Formula	Space group	System	Functional	Remark	Result
Si(001)-(2×1) with SB steps having rebonded edges and H passivation away from the reaction site	-	reaction SiH3* + H* → SiH2* + H2(g) (elimination from an adsorbed fragment; the group's H leaves with the other site's H) at two neighbouring rebonded atoms at a step's foot (Si-SiH3 and Si-H), cell cross-section 4.73 nm² parallel to the surface	rev-vdW-DF2//r2SCAN+rVV10	not checked against measurements	reaction energy with products at infinite separation 1.10 eV; energy of reaction to the adsorbed products (desorption not included) 1.04 eV; desorption energy of the volatile product 0.07 eV
antipolar orthorhombic (Pbca) Hf0.5Zr0.5O2 with La on 6.25% of the cation sites and compensating vacancies on 1.56% of the O sites	-	stress-free, one quasi-random Hf15Zr15La2O63 cell	DFT (PBEsol)	not checked against measurements	energy above the polar orthorhombic phase (Pca2_1) -7.1 meV per formula unit
polar orthorhombic (Pca21) ZrO2 with Ni on 6.25% of the cation sites and compensating vacancies on 3.12% of the O sites	-	stress-free, one quasi-random Zr30Ni2O62 cell, single domain, axis 1 the long one and 3 along the polarization as counted from fluorite	DFT-LDA	not checked against measurements; the gap is narrow, which makes responses unsure	stiffness tensor element c44 65 GPa; stiffness tensor element c55 67 GPa; stiffness tensor element c66 89 GPa
Ti-substituted Al₀.₆₇Sc₀.₃₃N in the rocksalt structure (cation-site occupancy: 6.25% Ti, 2.08% compensating vacancies)	-	zero external stress, random alloy modelled by one Al₂₈Sc₁₆Ti₃N₄₈ SQS	DFT (PBEsol)	not checked against measurements	lattice parameter a 4.223 Å
a-InGaZnO (In:Ga:Zn = 2:1:1)	-	O atom (bonded to 2 In and 1 Ga; to 3 In and 1 Ga without the defect; 3.90 Å from the defect) at interstitial H (charge -1; as H on metal; nearest metals In at 1.7 Å, Zn at 2.3 Å, Ga at 3.0 Å, In at 3.4 Å and In at 3.4 Å)	DFT (r2SCAN)	not checked against measurements; a learned potential made the glass; usually not the lowest form at this charge; without the cell's charged background, about 0.2 eV higher per unit of positive charge; with the core hole its sign may differ	O 1s XPS binding energy shift (initial-state approximation) referenced to the mean of all O sites in the defect-free film -0.42 eV; initial-state ΔBE(O 1s) vs. the same atom without the defect -0.47 eV
bixbyite In₂O₃ exposing an adsorbate-free (111) plane	-	-	r2SCAN on r2SCAN+rVV10 geometries	-	out-of-plane ε∞ in the middle of a thin slab 4.5
gaseous HfF3(OH)	-	name: trifluoro(hydroxo)hafnium	ωB97X-D3(BJ)	-	ZPE 0.495 eV; lowest harmonic frequency 161 cm^-1; highest ν_harm 4028 cm^-1
gas-phase electron-impact dissociative ionization Nb(NH₂) + e⁻ → Nb⁺ + NH₂ + 2e⁻	-	-	CCSD(T)//ωB97X-D3(BJ)	not checked against measurements; an atom's spin-orbit lowering may be too small	thermochemical threshold Eth(0 K) 10.67 eV
polar orthorhombic Hf₀.₅Zr₀.₅O₂ (space group 29) with a cation-site Te fraction of 3.12%	-	zero external stress, random alloy modelled by one Zr₁₆Hf₁₅TeO₆₄ SQS	hybrid DFT (HSE06)	not checked against measurements	lattice parameter a 5.268 Å; unit-cell dimension along the b axis 5.054 Å; c-axis lattice constant 5.079 Å
S vacancy near the a-HfO₂/monolayer-MoS₂ interface	-	1.5 Å into the monolayer MoS2 from interface 1, total charge 0, reaction: the S vacancy + H2 → 2 H on its cations	HSE06+D3(BJ)	one path at one site in one model; a lower spin state wasn't relaxed; not checked against measurements	transition-state energy relative to the isolated neutral site and gas-phase H₂ 0.41 eV
gas-phase dissociative ionization e⁻ + InH3(PMe3) → InH3⁺ (as loosely held pieces) + PMe3 + 2 e⁻	-	-	ωB97M-V//ωB97X-D3(BJ)	not checked against measurements	thermochemical threshold Eth(0 K) 10.48 eV
free pair of neutral calcium and bromine atoms	-	zero of energy at infinitely separated atoms, lowest electronic state obtained	scalar-relativistic ωB97M-V	not checked against measurements	V(r = 1.2 Å) 59.23 eV; V(r = 1.3 Å) 40.95 eV; V(r = 1.4 Å) 28.43 eV; V(r = 1.5 Å) 19.21 eV; V(r = 1.6 Å) 12.41 eV; V(r = 1.8 Å) 3.879 eV
conversion of adsorbed AlH(CH₃)₂Br and adsorbed TaBr₄ into adsorbed Al(CH₃)₂Br and adsorbed TaHBr₄ on Al-terminated Al₃Ta(110)	-	-	harmonic transition-state theory on RPBE//rev-vdW-DF2	close to its periodic image, so may depend on the cell's size; the barrier may be too low, as DFT didn't follow the whole path; a much lower path may exist	log10 of the forward reaction rate per site in s⁻¹ at unit coverages and 200 °C -17.0; log10 of the forward reaction rate per site in s⁻¹ at unit coverages and 300 °C -12.0; log10 of the forward reaction rate per site in s⁻¹ at unit coverages and 400 °C -8.5; log₁₀(k_−1/s⁻¹), reverse step, per site with θ = 1 for each reacting adsorbate, T = 300 °C -9.2
Ni2SnP	Pnma	r2SCAN structure, axes b < c < a	PBEsol + Boltzmann transport with a constant mean free path	the same calculation in r2SCAN missed its lab check; so anisotropic that a polycrystal's value can lie far from the mean	weak-field ordinary Hall coefficient at 295 K with the magnetic field along the a axis 4.20 ×10⁻¹⁰ m³/C; weak-field ordinary Hall coefficient at 295 K with the magnetic field along the b axis -1.47 ×10⁻¹⁰ m³/C; initial slope dρ_H/dB of the ordinary Hall resistivity at 295 K for B ∥ c (negative if electron-like) 0.793 ×10⁻¹⁰ m³/C; ordinary RH at 295 K (low-field limit, directional average, negative if electron-like) 1.18 ×10⁻¹⁰ m³/C
amorphous SrTiO3	-	reaction Sr-O + H2O → Sr-OH + H-O of one molecule with one Sr-O bond, at one 2.76 Å bond picked for a low transition state, with the attacked Sr bonded to 7 O, and the leaving O to 2 Ti and 2 Sr at angles of 93°, 95° and 135° to the bond, with the molecule beside it, before it reacts	r2SCAN+rVV10	a learned potential made the glass; other bonds change too	net Bader charge of the strontium atom under attack 1.65 e; net Bader charge on the departing O -1.34 e; AIM charge on the oxygen atom from the reactant molecule -1.35 e; partial charge (Bader) on the transferred H 0.62 e
a single Mo adatom on one layer of pseudomorphic Rh on Ir(111)	-	-	r2SCAN+rVV10	the added element's arrangement is assumed	energy in the hcp hollow less that in the fcc hollow -0.274 eV
an O vacancy with added NH near the interface of amorphous Al2O3 on amorphous InGaZnO4	-	5.1 Å into the amorphous Al2O3 from interface 1	hybrid DFT (HSE06)	one site in one model; a nearby site is lower; a lower state of another sort isn't counted; a lower structure may be missing; not checked against measurements	reaction energy of passivation referenced to N₂ and H₂ molecules (exothermic < 0), Fermi level at amorphous InGaZnO₄ mid-gap 0.95 eV; E_pass for NH₃ passivation with H₂ evolution, negative if exothermic, EF = midgap of amorphous InGaZnO₄ 2.06 eV
reaction iPr-amd* → CH3CH(CH3)NC(CH3)NC(CH3)CH3* + H* on Co/Si-terminated CoSi(100)	-	iPr-amd: N,N'-diisopropylacetamidinate	RPBE//rev-vdW-DF2	-	activation barrier relative to the adsorbed reactant 1.09 eV
clean (110) surface of RuAl	-	surface Ru atom (bonded to 6 Al and 4 Ru, and to 3 C of the adsorbate; 0.1 Å above the adsorbate-free surface's top heavy atom) beside reacted hexafluorobutadiene (split into 3 × F (on Al and Ru) and C4F3 (on Al and Ru)), surface coverage 1.00 nm⁻²	r2SCAN+rVV10	other products may be lower	length of the shortest ruthenium–aluminum bond 2.50 Å; longest Ru-Al bond distance 2.72 Å; min. Ru-Ru bond distance 2.95 Å; longest Ru–Ru bond 3.09 Å; length of the shortest ruthenium–carbon bond to the adsorbate 2.12 Å; max. Ru-C bond length (substrate-adsorbate) 2.16 Å
stack of monoclinic HfO2(001) between TiN(111) electrodes	-	interface ID: 2	DFT (r2SCAN)	one small model of the interface; the same calculation in HSE06 failed its lab check	SBH for electrons at the metal/oxide contact 0.93 eV
amorphous In-Ga-Zn oxide (In:Ga:Zn = 3:1:1)	-	O atom (bonded to 1 In and 2 Ga at 1.83 to 2.16 Å), defect-free, quenched sample 1	r2SCAN with semicore states	such values missed their lab check; a learned potential made the glass	¹⁷O quadrupole coupling C_Q (eQV_zz/h) 5.23 MHz
CH₄ adsorbed on a β-Si₃N₄(0001) surface terminated with 6.0 OH nm⁻² and 6.0 NH nm⁻²	-	molecular adsorption, coverage 0.67 nm⁻²	r2SCAN+rVV10	the surface is metastable, as it has a lower form	Q_Bader(adsorbate), net 0.01 e; adsorption-induced change in vacuum level, ΔE_vac -0.08 eV
Ge(001)-(2×1) with no spectator adsorbates around the reaction site	-	reaction H* + H* → H2(g) (recombinative desorption) at neighbouring atoms of two dimers in one row (Ge-H and Si-H), cell cross-section 2.56 nm² parallel to the surface	HSE06-D3(BJ)//r2SCAN+rVV10	not checked against measurements; includes a rearrangement after desorption	desorption energy of the volatile product -0.03 eV
GaF3(01-12) at its fivefold site	-	reaction Ga* + 3 F* + 2 HCl(g) → Ga vacancy + GaFCl2(g) + 2 HF(g) at a top Ga atom (originally bonded to 5 F), 2.01 nm² cell	rev-vdW-DF2//r2SCAN+rVV10	r2SCAN+rVV10 missed its lab check on which materials etch	overall reaction energy per removed atom 2.96 eV
In₂O₃:Mo (Ia-3, 6.25% of In sites, [Mo] = 1.9×10²¹ cm⁻³)	-	ordered array of neutral impurities, 6 nearest-neighbor O, pure host's r2SCAN lattice, local symmetry -3, spin-orbit coupling neglected	DFT (r2SCAN)	not checked against measurements; another form is close in energy, and other methods may prefer it; dopant states pin the Fermi level, so the carrier count is an estimate	Fermi energy measured from the bottom of the conduction band 0.528 eV
ZnO (zinc(II) oxide)	-	interstitial Cl	DFT (r2SCAN)	the spin is unsure; a lower state may be missing	number of unpaired electrons (q = +1) 0.0; number of unpaired electrons (q = 0) 1; number of unpaired electrons (q = -1) 0.0; m_loc(Cl), q = 0, PAW-sphere projection 0.22 Bohr magnetons
zinc-blende-type Al₀.₈₃Sc₀.₁₇N alloyed with In at a cation fraction of 4.17%	-	zero external stress, random alloy modelled by one Al₃₈Sc₈In₂N₄₈ SQS	r2SCAN+rVV10	-	effective CN of N 3.9; average bond length lav of N 1.926 Å
a free-standing (-101) film of 8 cation layers cut from monoclinic (P21/c) Hf0.5Zr0.5O2	-	Hf and Zr in alternate planes, with 1 HF taken up on each face per 35 Å² cell	r2SCAN+rVV10	not checked against measurements	ECN of cation layer 1 from each surface, averaged over the two sides 5.7; ECN of cation layer 2 from each surface, averaged over the two sides 6.7; ECN of cation layer 3 from each surface, averaged over the two sides 6.7; ECN of cation layer 4 from each surface, averaged over the two sides 6.8
B on the Si site at the (011) twin boundary in C54 TiSi₂	-	1.13 nm² of boundary area per solute atom, cell axes in order of increasing length a, b, c	RPBE	not checked against measurements	min E_seg vs. substitutional solute in bulk TiSi₂ (E_seg < 0: segregation favored) -0.55 eV
reaction Sc(cyclo[CCHCHCHCH])* → Sc* + cyclo[CCHCHCHCH]* on Al/Sc-terminated Al3Sc(111) precovered with 10.3 N per nm²	-	1.16 nm² of surface per periodic cell	harmonic transition-state theory on r2SCAN+rVV10//rev-vdW-DF2	the same calculation in rev-vdW-DF2 missed its lab check on clean surfaces' barriers; the surface itself rearranges; the layer rearranges into a higher form than its reference, and a lower one may exist; the barrier may be far too high, as the path may not begin at the reactant's lowest pose; the saddle has no imaginary mode on a rigid slab; may include a further rebuilding of the surface	log10(k1/s⁻¹), forward step, T = 200 °C 0.6; log10(k1/s⁻¹), forward step, T = 300 °C 2.7; log10(k1/s⁻¹), forward step, T = 400 °C 4.2
S substituting for one Mo atom 2.3 Å beneath the stepped Mo(321) surface	-	-	RPBE on rescaled rev-vdW-DF2 geometries	the same calculation in rev-vdW-DF2 missed its lab check on pure metals	incorporation energy of S in place of Mo (vs. gaseous H₂S less H₂ for S, crystalline Mo for the removed atom) 1.50 eV; segregation energy relative to the equivalent site 4.0 Å below the surface (negative if this site is favored) -0.34 eV
monoclinic zirconium oxide	P2₁/c	O vacancy, 3-fold O site, q = +2, 1e20 cm⁻³ defects, no phonon-carrier scattering, relaxation time approximation at 300 K	HSE06 (partly with r2SCAN force constants) + T-matrix and Boltzmann transport	the same calculation in r2SCAN missed its lab check on dopants that give free carriers; the defect's scattering is probably a little low; the host's anharmonic force constants fit less well than usual; a lower structure may have been missed; this charge state may not be the stable one	phonon frequency at 50% thermal conductivity accumulation 2.6 THz; phonon mean free path at 50% cumulative thermal conductivity 31 nm